DFT results

- GeTiO₃ (No. 38): mBJ electron band mass 1.61 mₑ
- RuCoNi intermetallic (No. 11): PBEsol density of states N(E) averaged over approximately E_F ± 0.2 eV 1.443 states/eV per atom, spin polarization near the Fermi level -16.43 %, largest local spin magnetic moment μ_spin 1.054 μB
- VNbO4 (P-4m2): WC total magnetic moment per atom 0.33 μ_B/atom
- GeSiO4 (Cmmm), +1% biaxial strain in the (100) plane: PBEsol static relative permittivity 13.1
- Sn2GeSiO8 (Cmm2), -4.5% uniaxial strain along [001]: PBEsol lattice parameter a 6.505 Å, b lattice parameter 6.536 Å, cell parameter along the c axis 5.756 Å, density ρ 6.326 g cm⁻³, avg. NN distance r_NN 1.850 Å, smallest first-neighbour distance of oxygen 1.766 Å
- aktashite (Hg₃Cu₆As₄S₁₂), +1.5% uniaxial strain along [0001]: PBEsol calculated band gap 0.18 eV
- WZ aluminum arsenide: GFN1-xTB (tight binding) G_H 27.43 GPa, E_VRH 72.43 GPa, elastic stiffness constant C11 106.1 GPa, elastic stiffness constant C12 54.31 GPa, elastic stiffness constant C13 37.63 GPa, elastic stiffness constant C33 134.2 GPa; vs experimental value: AlAs (F-43m): shear modulus = 44 GPa, Young's modulus = 116 GPa
- FeCaOS (No. 36), -1.5% biaxial strain in the (001) plane, other dimensions held: PBE avg. NN distance r_NN 2.066 Å, smallest first-neighbour distance of oxygen 1.876 Å, maximum distance from O to its first-shell neighbors 1.876 Å